- monoclinic AgV2O6 in C2/c: r²SCAN average partial charge on silver by Bader partitioning 1.18 e, average partial charge on vanadium by Bader partitioning 2.28 e, average partial charge on oxygen by Bader partitioning -0.96 e
- triclinic Rb2VTe3 in P-1: r2SCAN+rVV10 average partial charge on rubidium by Bader partitioning 0.80 e, average partial charge on vanadium by Bader partitioning 1.17 e, average partial charge on tellurium by Bader partitioning -0.92 e
- trigonal RbPrCr2O8 in P-3m1: r²SCAN average partial charge on rubidium by Bader partitioning 0.91 e, average partial charge on praseodymium by Bader partitioning 2.36 e, average partial charge on chromium by Bader partitioning 2.21 e, average partial charge on oxygen by Bader partitioning -0.96 e
- hexagonal W3MoTe6Se2 in P-6m2: r2SCAN+rVV10 average partial charge on tungsten by Bader partitioning 0.88 e, average partial charge on molybdenum by Bader partitioning 0.65 e, average partial charge on tellurium by Bader partitioning -0.34 e, average partial charge on selenium by Bader partitioning -0.62 e
- La4CoPd3 in Pmm2: r²SCAN average partial charge on lanthanum by Bader partitioning 1.28 e, average partial charge on cobalt by Bader partitioning -1.12 e, average partial charge on palladium by Bader partitioning -1.34 e
- monoclinic MnZn5 in Cm: r²SCAN average partial charge on manganese by Bader partitioning 0.37 e, average partial charge on zinc by Bader partitioning -0.07 e
- monoclinic K2Ag2PbF6 in C2/m: r²SCAN average partial charge on potassium by Bader partitioning 0.89 e, average partial charge on silver by Bader partitioning 0.70 e, average partial charge on lead by Bader partitioning 1.59 e, average partial charge on fluorine by Bader partitioning -0.79 e
- orthorhombic Ca3CrN4 in Pbca: r²SCAN average partial charge on calcium by Bader partitioning 1.49 e, average partial charge on chromium by Bader partitioning 1.74 e, average partial charge on nitrogen by Bader partitioning -1.55 e
- monoclinic Tl2Sr3Br8 in C2/m: r2SCAN+rVV10 average partial charge on thallium by Bader partitioning 0.73 e, average partial charge on strontium by Bader partitioning 1.58 e, average partial charge on bromine by Bader partitioning -0.78 e
- rhombohedral Hf4C2Se in R-3m: r²SCAN average partial charge on hafnium by Bader partitioning 1.46 e, average partial charge on carbon by Bader partitioning -2.28 e, average partial charge on selenium by Bader partitioning -1.28 e
- tetragonal GdAgOSe in P4bm: r²SCAN average partial charge on silver by Bader partitioning 0.25 e, average partial charge on gadolinium by Bader partitioning 2.08 e, average partial charge on oxygen by Bader partitioning -1.36 e, average partial charge on selenium by Bader partitioning -0.97 e
- CuC10N2H8I2Cl2 in P-1: r2SCAN+rVV10 average partial charge on nitrogen by Bader partitioning -1.31 e, average partial charge on hydrogen by Bader partitioning 0.11 e, average partial charge on copper by Bader partitioning 1.05 e, average partial charge on carbon by Bader partitioning 0.16 e, average partial charge on iodine by Bader partitioning 0.18 e, average partial charge on chlorine by Bader partitioning -0.64 e
- monoclinic Cu5Ge2S7 in C2: r²SCAN average partial charge on copper by Bader partitioning 0.58 e, average partial charge on germanium by Bader partitioning 1.32 e, average partial charge on sulfur by Bader partitioning -0.79 e
- monoclinic Sr2Pt6GeAs in C2/m: r²SCAN average partial charge on strontium by Bader partitioning 1.49 e, average partial charge on platinum by Bader partitioning -0.61 e, average partial charge on germanium by Bader partitioning 0.54 e, average partial charge on arsenic by Bader partitioning 0.15 e
- cubic Li2PdGa in F-43m: r²SCAN average partial charge on lithium by Bader partitioning 0.84 e, average partial charge on palladium by Bader partitioning -1.39 e, average partial charge on gallium by Bader partitioning -0.30 e
- trigonal K4Pu2Br9 in P-3c1: r2SCAN+U average partial charge on potassium by Bader partitioning 0.86 e, average partial charge on plutonium by Bader partitioning 1.76 e, average partial charge on bromine by Bader partitioning -0.77 e
- Ta2Te3Se in P-6m2: r2SCAN+rVV10 average partial charge on tantalum by Bader partitioning 1.38 e, average partial charge on tellurium by Bader partitioning -0.63 e, average partial charge on selenium by Bader partitioning -0.87 e
- rhombohedral Ba2Ag15Ga2 in R-3m: r²SCAN average partial charge on barium by Bader partitioning 1.31 e, average partial charge on silver by Bader partitioning -0.18 e, average partial charge on gallium by Bader partitioning 0.02 e
- tetragonal Y3Pt2Zn in P4/mmm: r²SCAN average partial charge on yttrium by Bader partitioning 1.67 e, average partial charge on platinum by Bader partitioning -1.89 e, average partial charge on zinc by Bader partitioning -1.23 e
- orthorhombic Sr2Pd3Bi5 in Cmc21: r2SCAN+rVV10 average partial charge on strontium by Bader partitioning 1.36 e, average partial charge on palladium by Bader partitioning -0.68 e, average partial charge on bismuth by Bader partitioning -0.13 e
- monoclinic La6InSb2Te3 in C2/m: r2SCAN+rVV10 average partial charge on lanthanum by Bader partitioning 1.53 e, average partial charge on indium by Bader partitioning -1.68 e, average partial charge on antimony by Bader partitioning -1.68 e, average partial charge on tellurium by Bader partitioning -1.37 e
- Ca2Ir3Ga5 in Ibam: r²SCAN average partial charge on calcium by Bader partitioning 1.40 e, average partial charge on iridium by Bader partitioning -1.33 e, average partial charge on gallium by Bader partitioning 0.24 e
- monoclinic C5H3CdN5O2 in P21/c: r2SCAN+rVV10 average partial charge on cadmium by Bader partitioning 1.36 e, average partial charge on carbon by Bader partitioning 0.80 e, average partial charge on oxygen by Bader partitioning -1.24 e, average partial charge on nitrogen by Bader partitioning -0.65 e, average partial charge on hydrogen by Bader partitioning 0.13 e
- tetragonal Ca2NiAu3Ga4 in P-4m2: r²SCAN average partial charge on calcium by Bader partitioning 1.45 e, average partial charge on nickel by Bader partitioning -0.31 e, average partial charge on gold by Bader partitioning -1.23 e, average partial charge on gallium by Bader partitioning 0.27 e